Computed values

Y2MgO2Br4 (P21/m) was studied in r2SCAN, where its compression modulus equals 28 GPa.
Within r2SCAN, (N2H4)(Se2Br2)2 (P-1) is found to have a volume of 23 Å^3/atom.
AuCoSe2Br4 (Cc, #9) was studied in r²SCAN+rVV10, where its calculated E_g equals 1.0 eV.
double perovskite BiLuSr2O6 was studied in r2SCAN, where its ΔH_f equals -2.7 eV/atom.
BeAgP (F-43m, #216) was studied in r²SCAN+rVV10, where its volume equals 14 Å^3/atom.
MnLiF3 (R32, #155) was studied in r2SCAN, where its calculated E_g equals 3.7 eV.
cobalt oxyhydroxide (Pmn21, #31) was studied in r2SCAN, where its calculated volume deformation potential a_V of the bandgap equals -2.36 eV, its bandgap shift per unit pressure equals 10.3 meV per GPa and its calculated volume deformation potential of the minimum direct band gap equals -2.27 eV.
Within PBE, Ca2MnTaO6 (P21/c) is found to have a highest magnetic moment on any atom of 3.13 Bohr magnetons, a magnetization of 0.00 T, an absolute value of the spin polarization at E_F of 0.0 % and an energy by which FM order is favored over the best competing order of -7 meV per magnetic atom.